DFT results

Task: estimate the DD-PBE0 on HSE06 geometries result for substitutional Fe on the Hf site in m-hafnia (net charge -2, spin quantum number 2, approx. C1 local symmetry).
Answer: total iron spin population 3.73 electrons, total hafnium spin population 0.02 electrons and total oxygen spin population 0.25 electrons

Task: estimate the PBEsol on HSE06 geometries result for Fe on Sn's site in rutile SnO2 (space group P42/mnm) (charge -1, spin 5/2, about D2h symmetry).
Answer: total iron spin population 4.07 electrons, total oxygen spin population 0.87 electrons and total tin spin population 0.06 electrons

Q: What does PBEsol on HSE06 geometries give for the Fe–H complex (Fe_Ga–H_i) in α-gallium(III) nitride (defect charge 0, total spin 2, approximate point group Cs)?
A: The total iron spin population is 3.33 electrons, the total gallium spin population is 0.11 electrons, the total hydrogen spin population is 0.02 electrons and the total nitrogen spin population is 0.54 electrons.

Q: What does PBEsol on HSE06 geometries give for the Fe interstitial in diamond cubic silicon (space group Fd-3m) (charge state 0, S = 1, approximately T_d symmetry)?
A: The total iron spin population is 1.86 electrons and the total silicon spin population is 0.14 electrons.

Task: estimate the DD-PBE0 on HSE06 geometries result for substitutional Fe on the Ti site in anatase titania (space group I4_1/amd) (defect charge +2, total spin 2, approximate point group Cs) (remark: a lower, rearranged state exists).
Answer: total iron spin population 2.51 electrons, total oxygen spin population 1.50 electrons and total titanium spin population -0.01 electrons

Q: What does DD-PBE0 on HSE06 geometries give for the Fe interstitial in zinc-blende SiGe (ordered alloy, spin-3/2 defect with charge +1, symmetry close to C_3v)?
A: The total iron spin population is 2.56 electrons, the total germanium spin population is 0.15 electrons and the total silicon spin population is 0.28 electrons.

Task: estimate the r2SCAN on HSE06 geometries result for Fe on Hf's site in HfZrO4 (space group Pc) (polar orthorhombic phase, Hf and Zr in alternate (001) planes, charge +2, spin 2, about C1 symmetry) (remark: a lower, rearranged state exists; the ground state is unsure).
Answer: total iron spin population 2.47 electrons, total hafnium spin population 0.00 electrons, total oxygen spin population 1.52 electrons and total zirconium spin population 0.01 electrons

Task: estimate the DFT-HSE06 result for substitutional Fe on the Si site in quartz (silicon dioxide) (space group P3_221) (q = -1, S = 5/2, approximately C2 symmetry).
Answer: total iron spin population 4.26 electrons, total oxygen spin population 0.69 electrons and total silicon spin population 0.06 electrons

Task: estimate the r2SCAN on HSE06 geometries result for the Fe interstitial in beta-silicon nitride (defect charge -2, total spin 1, approximate point group Cs).
Answer: total iron spin population 2.26 electrons, total nitrogen spin population -0.01 electrons and total silicon spin population -0.25 electrons

Task: estimate the DD-PBE0 on HSE06 geometries result for substitutional Fe on the Si site in sinoite (disilicon dinitride oxide) (net charge 0, spin quantum number 2, approx. C1 local symmetry).
Answer: total iron spin population 3.69 electrons, total nitrogen spin population 0.07 electrons, total oxygen spin population 0.15 electrons and total silicon spin population 0.08 electrons

Q: What does PBEsol on HSE06 geometries give for substitutional Fe on the Zr site in baddeleyite (zirconium dioxide) (q = -1, S = 5/2, approximately C1 symmetry)?
A: The total iron spin population is 4.05 electrons, the total oxygen spin population is 0.88 electrons and the total zirconium spin population is 0.07 electrons.

Q: What does r2SCAN on HSE06 geometries give for Fe on In's site in bixbyite In2O3 (space group Ia-3) (charge +2, spin 3/2, on the In site with 6 O at a mean 2.18 Å, about S6 symmetry)?
A: The total iron spin population is 2.80 electrons, the total indium spin population is 0.04 electrons and the total oxygen spin population is 0.16 electrons.